{"formula": "Sr3CoC3P2N", "sg": "Pm", "xc": "r²SCAN50", "mixing enthalpy with respect to P63/m Sr3CoC3N3 and P63/m Sr3CoC3P3 [meV atom⁻¹]": 4.067}
{"formula": "V9W", "sg": "P21/m", "xc": "HSE06", "remark": "doubtful: it includes the strain energy of another functional's geometry", "E_f [eV/atom]": 0.0}
{"formula": "Si5C", "sg": "P-3m1", "xc": "PBEsol", "average DOS within approximately ±0.4 eV of the Fermi level [states/eV per atom]": 0.148}
{"formula": "Mg5LaY2", "sg": "I4/mmm", "case": "neutral B interstitial, 40-atom supercell, referenced to the pure elements", "xc": "r2SCAN", "ΔE_f [eV]": 0.2}
{"formula": "ordered Hg0.75Zn0.25Se0.5Te0.5", "sg": "R3m", "xc": "HSE06", "calculated bandgap energy [eV]": 0.0}
{"formula": "LaIr4B4(001) surface", "sg": "P42/n", "case": "5.9 Å thin film", "xc": "rev-vdW-DF2", "remark": "doubtful: it includes the strain energy of another functional's geometry", "surface energy γ [J/m²]": 2.4}
{"formula": "RhCo3Ni2Al6", "sg": "Fmmm", "case": "substitutional Pd impurity at the Ni site, substituted fraction x = 1/4", "xc": "r2SCAN", "remark": "doubtful", "lattice parameter a [angstrom]": 5.792, "b [angstrom]": 5.795, "lattice parameter c [angstrom]": 17.42, "mean distance between the dopant and its 8 nearest neighbours [angstrom]": 2.552, "change in average atomic volume [%]": 2.148}
{"formula": "MgRh2BiO6", "sg": "R3", "case": "substitutional F impurity at the O site (3-fold site), substituted fraction x = 1/24", "xc": "mBEEF", "average DOS within approximately ±0.4 eV of the Fermi level [states/eV per atom]": 0.260}